Task: estimate the r2SCAN result for Al vacancy in Al6Re in Cmcm (site of multiplicity 8 and symmetry ..m).
Answer: point-defect relaxation volume from a 112-site supercell calculation 0.2 Å^3

Q: What does r2SCAN with HSE06 band edges give for a Zr-for-Ga substitution in ZB gallium arsenide (remark: this method missed its lab check on levels)?
A: The ZPL energy for hole capture by the 0 charge state is 1.06 eV, the relaxation energy for hole capture in charge state 0 is 0.10 eV and the spectral width of the emission at T = 300 K (h⁺ capture, initial q = 0) is 0.17 eV.

Q: What does ωB97M-V/SMD//B3LYP-D4 with no outer waters give for [Al(H2O)6]^3+ + C7H5O2^- <=> [Al(C7H5O2)(H2O)5]^2+ + H2O (aqueous) (ligand, in any protonation state: benzoate) (remark: this method missed its lab check; the method's mean absolute error on like measurements is 8.1 log units)?
A: The log K for binding at 25 °C is 12.9 and the ΔG°_rxn(25 °C) is -73.6 kJ mol⁻¹.

Q: What does r2SCAN+rVV10 give for a P4mm KNbO3(001) slab between two SrO-terminated SrIrO3(001) electrodes held at the same potential (17 cation planes thick, ending in NbO2, cubic perovskite SrIrO3 strained to fit the film, abrupt single-domain model, planes counted from the interface that the polarization points away from) (remark: not checked against measurements)?
A: The mean QTAIM charge of the cations in cation plane 7 is 2.86 e, the mean QTAIM charge of the cations in cation plane 8 is 0.83 e, the mean QTAIM charge of the cations in cation plane 9 is 2.86 e, the mean QTAIM charge of the cations in cation plane 10 is 0.83 e, the mean QTAIM charge of the cations in cation plane 11 is 2.86 e and the mean QTAIM charge of the cations in cation plane 12 is 0.83 e.

Task: estimate the optB88-vdW//r2SCAN+rVV10 result for bis(tert-butylimido)bis(dimethylamido)molybdenum adsorbed on methylated a-SiO2 (SiOCH model) with 2.8 Si-CH3 and 1.4 OH per nm² (1.45 nm² cell) (remark: not checked against measurements; one patch of a glass that a learned potential made; the slab may have a lower form).
Answer: E_ads of the molecule (negative = bound) -1.33 eV

Task: estimate the BEEF-vdW on rev-vdW-DF2 geometries result for an ordered monolayer of the aminosilane C16H21NSi (O-H* + R-SiMe2(NMe2) → O-SiMe2R* + HNMe2, R = biphenyl-4-yl) on hydroxylated α-Al2O3(0001), with 15.3 bridging OH per nm² (3.41 molecules per nm², 2 per cell) (remark: not checked against measurements; includes a rearrangement of the surface).
Answer: ΔE_rxn per molecule (vs uncoated surface + gas, negative if favourable) 0.05 eV

Q: What does LDA give for a stack of two oppositely oriented HfS2 monolayers in the AbC CbA arrangement (under a vertical pressure of 1 GPa, sites lettered from the bottom, anions in capitals) (remark: not checked against measurements)?
A: The relative energy (enthalpy) vs. AbC AcB stacking is 78.52 meV per unit cell and the interlayer spacing d (between the facing atomic planes) is 3.219 Å.

Task: estimate the HSE06 on r2SCAN geometries result for a Ga atom (bonded to 4 O; 3.36 Å from the defect) at interstitial H (charge +1; as a hydroxyl; nearest metals Zn at 2.6 Å, In at 2.6 Å, In at 2.7 Å, Ga at 3.4 Å and Ga at 3.4 Å) in amorphous InGaZnO4 (cooled at 270 K/ps) (remark: such values missed their lab check; a learned potential made the glass; the sign means little, as η is near 1).
Answer: C_Q(⁷¹Ga) 13.3 MHz

Q: What does r2SCAN give for an interstitial Cl atom in molybdenum (Mo) in No. 229?
A: The point-defect relaxation volume from a 216-site supercell calculation is 20.5 Å^3, the d_min(defect–Mo) is 2.18 Å and the Bader charge on the Cl point-defect atom is -0.99 e.

Task: estimate the HSE06 on r2SCAN geometries result for a Zn atom (bonded to 4 O; 3.18 Å from the defect) at interstitial H (charge +1; as a hydroxyl; nearest metals Zn at 2.3 Å, Zn at 2.4 Å, Zn at 2.5 Å, Zn at 2.7 Å and Zn at 2.7 Å) in amorphous oxide of Ga and Zn in the atomic ratio 1:5 (remark: such values missed their lab check; a learned potential made the glass; includes a lasting rearrangement of the glass).
Answer: C_Q(⁶⁷Zn) 16.2 MHz

Task: estimate the r2SCAN result for an O atom (bonded to 3 In; 3.34 Å from the defect) at an O vacancy (charge +2; the missing O was bonded to 3 In; nearest metals In at 2.2 Å, In at 2.6 Å, In at 2.7 Å, In at 3.4 Å and In at 3.7 Å) in a-In2O3 (remark: such values missed their lab check; a learned potential made the glass; includes a lasting rearrangement of the glass).
Answer: electric quadrupole coupling constant C_Q of the O-17 nucleus 4.48 MHz and electric field gradient asymmetry parameter 0.67

Q: What does r2SCAN give for wurtzite AlN with 16.7% Mg and 16.7% Ti on the cation sublattice ((0001) film at +3% biaxial strain, one quasi-random Al32Mg8Ti8N48 cell, single domain) (remark: not checked against measurements)?
A: The elastic modulus C11 is 294 GPa, the elastic modulus C12 is 110 GPa, the elastic modulus C13 is 116 GPa, the elastic modulus C33 is 161 GPa and the elastic modulus C44 is 118 GPa.